DFT results

| Compound | Symmetry | System | Method | Result |
|---|---|---|---|---|
| rhombohedral strontium bismuth oxide (SrBiO3) | R3 | - | HSE | calculated band gap 3.03 eV |
| hexagonal Ta4AuSiC2 | P-6m2 | Cu_Au, 1 in 4 | r2SCAN+SOC | substitution energy 0.85 eV |